1. Pd3Sb [Pm-3m], on the lattice of Ni3Sb: r2SCAN mean distance to the nearest neighbour 2.612 Å, mean distance from the Pd site to its 12 nearest neighbours 2.612 Å
2. CrO6PbSnSr [F-43m], on the lattice of BaSrCrSnO6: r2SCAN mean distance to the nearest neighbour 2.126 Å, mean distance from the Pb site to its 12 nearest neighbours 2.823 Å
3. Ba3Bi4Sc2 [C2/m], +1.5% biaxial strain in the (100) plane, other dimensions held: r2SCAN mean distance to the nearest neighbour 3.088 Å, shortest distance from Sc to its first shell of neighbours 2.817 Å, longest distance from Sc to its first shell of neighbours 3.030 Å
4. lead telluride [P6_3/mmc], +2% uniaxial strain along [0001], other dimensions held: HSE06 mean distance to the nearest neighbour 3.303 Å, shortest distance from Te to its first shell of neighbours 3.303 Å, longest distance from Te to its first shell of neighbours 3.303 Å
5. I3Ni3Sb [Pm], on the lattice of Zn3SbI3: r2SCAN mean distance to the nearest neighbour 2.599 Å, mean distance from the Ni site to its 4 nearest neighbours 2.635 Å
6. ordered HgGe0.5Si0.5As2 [I-42m], on the lattice of Hg2SnSiAs4: r2SCAN mean distance to the nearest neighbour 2.513 Å, mean distance from the Ge site to its 4 nearest neighbours 2.560 Å
7. GeMn3 [Pm-3n], on the lattice of Mo3Ge: PBEsol mean distance to the nearest neighbour 2.525 Å, mean distance from the Mn site to its 14 nearest neighbours 2.851 Å
8. GeRhS [P2_1/c], on the lattice of RhSnS: r2SCAN mean distance to the nearest neighbour 2.450 Å, mean distance from the Ge site to its 4 nearest neighbours 2.582 Å